First-principles data

We ran transition-state theory on ωB97M-V//r2SCAN+rVV10 on the reaction Mo(NtBu)2(NMe2)* + H2 → MoH(NtBu)2* + HNMe2 on methylated amorphous SiO2 (a model of SiOCH), with 2.8 Si-CH3 and 1.4 OH per nm², carrying the product of O-H* + Mo(NtBu)2(NMe2)2 → O-Mo(NtBu)2(NMe2)* + HNMe2 (1.45 nm² periodic slab, gas held at 10 Pa) (remark: not checked against measurements; one patch of a glass that a learned potential made; the reference surface relaxed to a lower form; the slab may have a lower form) and found that its log10 of the net turnover frequency in s⁻¹ at 150 °C, neglecting competing reactions is -13.8, its log10 of the net turnover frequency in s⁻¹ at 250 °C, neglecting competing reactions is -10.7, its log10 of the net turnover frequency in s⁻¹ at 350 °C, neglecting competing reactions is -8.6 and its log10 of the net turnover frequency in s⁻¹ at 450 °C, neglecting competing reactions is -7.0.